Computed values

Formula  Symmetry  Case  Functional  Remark  Result
ferroelectric orthorhombic HfO2  -  defect pair of a F-on-O substitution and a Ti-on-Hf substitution (F_O–Ti_Hf), charge +2, spin 1/2, on the O site with 3 Hf at a mean 2.10 Å, about C1 symmetry, nucleus: O with 1 Ti at 1.88 Å and 2 Hf at 2.26 to 2.51 Å, 2.23 Å from the atom with the most spin  PBEsol on HSE06 geometries  the electron may be partly the host's own  isotropic hyperfine interaction with the oxygen-17 nucleus -31.0 MHz; uniaxial hyperfine constant b of the oxygen-17 nucleus (A∥ = a + 2b) -56.0 MHz; CQ(¹⁷O) -4.93 MHz; site spin magnetisation (Voronoi-cell integration) 0.367 electrons
corundum (Al2O3)  -  defect pair of a Hf-on-Al substitution and an O vacancy (Hf_Al–V_O), charge 0, spin 1/2, about C1 symmetry, nucleus: O with 3 Al at 1.83 to 1.96 Å and 1 Hf at 2.14 Å, 2.14 Å from the atom with the most spin  DD-PBE0 on HSE06 geometries  -  isotropic hyperfine interaction with the oxygen-17 nucleus -11.4 MHz; uniaxial hyperfine constant b of the oxygen-17 nucleus (A∥ = a + 2b) -6.37 MHz; CQ(¹⁷O) 2.65 MHz; site spin magnetisation (Voronoi-cell integration) 0.051 electrons
monoclinic ZrO2  -  W-on-Zr substitution (W_Zr), charge -1, spin 3/2, about C1 symmetry, nucleus: O with 3 Zr at 2.13 to 2.28 Å and 1 W at 2.20 Å, 2.2 Å from the atom with the most spin  HSE06  -  isotropic hyperfine interaction with the oxygen-17 nucleus -2.62 MHz; uniaxial hyperfine constant b of the oxygen-17 nucleus (A∥ = a + 2b) 1.56 MHz; CQ(¹⁷O) -1.07 MHz; asymmetry parameter of the electric-field-gradient (EFG) tensor 0.40; site spin magnetisation (Voronoi-cell integration) 0.078 electrons; l = 0 projected spin population in the atom's PAW sphere 0.001 electrons
tetragonal HfSiO4  I41/amd  defect pair of a Si-on-Hf antisite and interstitial H (Si_Hf–H_i), charge 0, spin 1/2, about C1 symmetry, nucleus: O with 1 Si at 1.61 Å and 1 Hf at 2.15 Å, 2.54 Å from the atom with the most spin  PBEsol on HSE06 geometries  this charge is never the stable one  isotropic hyperfine interaction with the oxygen-17 nucleus -75.5 MHz; uniaxial hyperfine constant b of the oxygen-17 nucleus (A∥ = a + 2b) -8.20 MHz; site spin magnetisation (Voronoi-cell integration) 0.064 electrons
beta-Ga2O3  C2/m  Cl on O's site next to Li on Ga's site, charge +1, spin 1, on the Ga site with 4 O at a mean 1.84 Å and the O site with 3 Ga at a mean 1.91 Å, about Cs symmetry, nucleus: O with 1 Li at 1.84 Å and 2 Ga at 1.89 to 1.99 Å, with the most spin, mean of 2 alike  HSE06  -  isotropic hyperfine interaction with the oxygen-17 nucleus -30.7 MHz; uniaxial hyperfine constant b of the oxygen-17 nucleus (A∥ = a + 2b) -60.4 MHz; CQ(¹⁷O) -11.7 MHz; asymmetry parameter of the electric-field-gradient (EFG) tensor 0.59; site spin magnetisation (Voronoi-cell integration) 0.783 electrons; l = 0 projected spin population in the atom's PAW sphere 0.013 electrons
bixbyite Y2O3  -  defect pair of a Si-on-Y substitution and a Si-on-Y substitution (Si_Y–Si_Y), charge +1, spin 1/2, on the Y site with 6 O at a mean 2.28 Å and the Y site with 6 O at a mean 2.28 Å, about C1 symmetry, nucleus: O with 1 Si at 1.66 Å and 3 Y at 2.56 to 2.81 Å, 2.56 Å from the atom with the most spin  HSE06  this charge is never the stable one  isotropic hyperfine interaction with the oxygen-17 nucleus -31.4 MHz; uniaxial hyperfine constant b of the oxygen-17 nucleus (A∥ = a + 2b) -1.42 MHz; CQ(¹⁷O) -3.96 MHz; asymmetry parameter of the electric-field-gradient (EFG) tensor 0.40; site spin magnetisation (Voronoi-cell integration) 0.048 electrons; l = 0 projected spin population in the atom's PAW sphere 0.003 electrons
alpha-quartz SiO2  P3221  Mg on Si's site next to interstitial Li, charge +1, spin 1, about C2 symmetry, nucleus: O with 2 Si at 1.60 to 1.63 Å, 2.5 Å from the atom with the most spin, mean of 2 alike  r²SCAN on HSE06 geometries  the ground state is unsure; in a test radical the isotropic part was over 25% off the all-electron value  isotropic hyperfine interaction with the oxygen-17 nucleus -6.73 MHz; uniaxial hyperfine constant b of the oxygen-17 nucleus (A∥ = a + 2b) -7.61 MHz
ordered Hf0.5Zr0.5O2  Pc  Rh-on-Hf substitution (Rh_Hf), polar orthorhombic phase, Hf and Zr in alternate (001) planes, charge +1, spin 1, about C1 symmetry, nucleus: O with 1 Rh at 2.04 Å, 2 Zr at 2.14 to 2.27 Å and 1 Hf at 2.40 Å, 2.04 Å from the atom with the most spin  HSE06  -  isotropic hyperfine interaction with the oxygen-17 nucleus -8.93 MHz; uniaxial hyperfine constant b of the oxygen-17 nucleus (A∥ = a + 2b) -7.12 MHz; CQ(¹⁷O) -5.10 MHz; asymmetry parameter of the electric-field-gradient (EFG) tensor 0.44; site spin magnetisation (Voronoi-cell integration) 0.079 electrons; l = 0 projected spin population in the atom's PAW sphere 0.003 electrons